{"formula": "orthorhombic Nb3Be2B4", "sg": "Cmmm", "xc": "r2SCAN", "net magnetic moment [μB/atom]": 0.00}
{"formula": "monoclinic Sr23PdNb4O32", "sg": "Cm", "xc": "r2SCAN", "net magnetic moment [μB/atom]": 0.00}
{"formula": "hexagonal Ca3(BO3)As", "sg": "P63/mmc", "xc": "r2SCAN+rVV10", "net magnetic moment [μB/atom]": 0.00}
{"formula": "3R-NbSe2", "sg": "R3m", "xc": "rev-vdW-DF2", "net magnetic moment [μB/atom]": 0.00}
{"formula": "monoclinic BiTeS", "sg": "P21/c", "xc": "r2SCAN+rVV10", "net magnetic moment [μB/atom]": 0.00}
{"formula": "orthorhombic Ca2FeAlO5", "sg": "Ima2", "xc": "r2SCAN+U", "net magnetic moment [μB/atom]": 0.00}
{"formula": "hexagonal SrLaAl", "sg": "P63/mmc", "xc": "r2SCAN", "net magnetic moment [μB/atom]": 0.00}
{"formula": "TiSi2O6", "sg": "C2/c", "xc": "r2SCAN+rVV10", "net magnetic moment [μB/atom]": 0.00}
{"formula": "tetragonal Zr3Al2", "sg": "P4/mbm", "xc": "r2SCAN", "net magnetic moment [μB/atom]": 0.00}
{"formula": "triclinic AgCd8Zn3Te12", "sg": "P1", "xc": "r2SCAN", "net magnetic moment [μB/atom]": 0.00}
{"formula": "ordered inverse spinel Zn2SnO4", "sg": "P4122", "xc": "HSEsol", "net magnetic moment [μB/atom]": 0.00}
{"formula": "rhombohedral ordered Sn0.5Ge0.5Se", "sg": "R3m", "xc": "r2SCAN+rVV10", "net magnetic moment [μB/atom]": 0.00}
{"formula": "orthorhombic Y2Cu2Ag", "sg": "Cmmm", "xc": "r2SCAN+rVV10", "net magnetic moment [μB/atom]": 0.00}
{"formula": "rhombohedral Ca2Au15Sn2", "sg": "R-3m", "xc": "r2SCAN", "net magnetic moment [μB/atom]": 0.00}
{"formula": "tetragonal VMo5B4", "sg": "P4/m", "xc": "r2SCAN", "net magnetic moment [μB/atom]": 0.00}
{"formula": "triclinic ordered Ca3FeAlZr1.75Ti0.25SiO12", "sg": "P1", "xc": "r2SCAN+U", "net magnetic moment [μB/atom]": 0.00}
{"formula": "monoclinic La2HfN3", "sg": "C2/c", "xc": "r2SCAN", "net magnetic moment [μB/atom]": 0.00}
{"formula": "Co8Pd", "sg": "I4/mmm", "xc": "r2SCAN", "net magnetic moment [μB/atom]": 1.70}
{"formula": "rhombohedral Co4GaGe3", "sg": "R3", "xc": "OFR2", "remark": "the magnetic order is undecided", "net magnetic moment [μB/atom]": 0.16}
{"formula": "LaZrSb", "sg": "P4/nmm", "xc": "r2SCAN", "remark": "the magnetic order is undecided", "net magnetic moment [μB/atom]": 0.22}
{"formula": "monoclinic YTa3N6", "sg": "P21/m", "xc": "r2SCAN", "net magnetic moment [μB/atom]": 0.00}
{"formula": "Ca5Ge3", "sg": "I4/mcm", "xc": "r2SCAN", "net magnetic moment [μB/atom]": 0.00}
{"formula": "triclinic CoPd15Se32", "sg": "P-1", "xc": "r2SCAN", "remark": "the magnetic order is undecided", "net magnetic moment [μB/atom]": 0.02}
{"formula": "tetragonal Cu2AlBSe4", "sg": "I-4", "xc": "r2SCAN+rVV10", "net magnetic moment [μB/atom]": 0.00}